Compound	Symmetry	Case	Method	Remark	Result	observed
hexagonal CdSc4C2S	P-6m2, #187	lattice fixed to that of MgSc4C2S	GGA-PBEsol	-	ab-plane electron-phonon resistivity at 300 K 64.88 μΩ-cm; electron-phonon coupling constant λ 0.614; electron mean free path (EMFP) at 300 K 3.021 nm	-
Mg2LaScMn4Al2	C222	-	GGA-PBEsol	-	volume 17.6 A^3/atom	-
monoclinic BaAg2SnS2Se2	C2, #5	-	DFT-LDA	doubtful: it includes the strain energy of another functional's geometry	E_form -0.77 eV atom⁻¹	-
monoclinic MgZn2Cl6	C2/m, #12	-	r2SCAN+D3(BJ)	-	mass per unit volume 3.174 g/cm^3; mean NN distance 2.459 Å; cell length a 15.54 Å; lattice parameter b 3.565 Å; length of lattice vector c 7.140 Å; lattice angle β of the conventional cell 103.4 degrees	-
trigonal In3GaAl2As6	P3m1, #156	-	SCAN0	-	theoretical smallest direct gap 1.643 eV	-
cubic MnIrTe	F-43m, #216	-	MACE-MPA-0 (machine-learned potential)	-	polycrystalline shear modulus in the Voigt-Reuss-Hill approximation 33.47 GPa; Hill-averaged Young's modulus 92.11 GPa; elastic stiffness c11 167.1 GPa; elastic stiffness c12 102.2 GPa; elastic stiffness c44 34.20 GPa; polycrystalline Poisson's ratio ν (Hill average) 0.376	-
cubic NaSrAs	F-43m, #216	-	PBEsol+D3	-	CBM effective mass 0.17 m₀	-
LaBi2O4Br	P4/mmm	-	r²SCAN	without LO-TO splitting	highest-frequency Γ mode without LO–TO splitting 511 cm⁻¹	-
tetragonal Hf5Hg	P4/mmm, #123	-	GGA-PBEsol	-	elastic stiffness c33 156.0 GPa; elastic stiffness c44 70.28 GPa; polycrystalline Poisson's ratio ν (Hill average) 0.306; longitudinal sound speed in the polycrystalline material 3.520 km/s; polycrystalline transverse sound velocity 1.861 km/s; θ_D from elastic constants 223.8 K	-
rhombohedral CaCoCu2	R3m, #160	-	r2SCAN+rVV10	-	average DOS within approximately ±0.2 eV of the Fermi level 0.560 states/eV per atom; mean Fermi velocity ⟨v_F⟩ 4.442 10⁵ m/s; spin polarisation in the vicinity of the Fermi level -30.75 %; maximum local spin moment 1.820 μ_B	-
AgLiIn2Se4	I-4	on the lattice of NaLiIn2Se4	HLE16	-	average high-frequency dielectric constant 5.028; long-wavelength index of refraction (isotropic average) 2.242	-
orthorhombic W2CoRh	Pmm2, #25	-	GGA-PBEsol	-	volume 13.7 A^3/atom	-
triclinic ordered Si0.75Ge0.25SSe	P1, #1	-	r²SCAN	-	CBM effective mass 1.00 m₀	-
monoclinic Lu4S2TeSeH4	C2/m, #12	-	PET-OMAD-S (machine-learned potential)	-	lowest Γ-point phonon frequency excluding acoustic modes (imaginary reported as negative) 47.11 cm⁻¹	-
MgHgBeS3	Imm2	-3% biaxial strain in the (001) plane	GGA-PBEsol	-	strain energy per atom 8.785 meV per atom; average in-plane stress (σ_xx + σ_yy)/2 (tensile > 0) -2.406 GPa	-
monoclinic bismuth(III) oxide	-	biaxial ε_∥ = +1.6%, (001) plane	GW (G0W0 from PBEsol)	-	theoretical smallest direct gap 3.409 eV	unstrained Bi2O3 (β, tetragonal, P-421c): band gap = 2.58 eV